## Pd3Pt5In4 (space group P-1)
HSEsol results
calculated bandgap: 0.0 eV